Computed values

| compound | case | functional | remark | ground-state QTAIM charge of Ru [e] | Bader charge on Ru in the core-hole state, including the charge of the hole [e] |
|---|---|---|---|---|---|
| bare Ru(0001) | surface Ru atom (bonded to 9 Ru, and to C and Ru of the adsorbate; 0.1 Å above the adsorbate-free surface's top heavy atom; one of 2 alike) beside intact adsorbed (2,4-dimethylpentadienyl)(ethylcyclopentadienyl)ruthenium, coverage 0.99 per nm² | r2SCAN on r2SCAN+rVV10 geometries | partly dissociated, with a bond stretched by over 18% | 0.06 | -0.25 |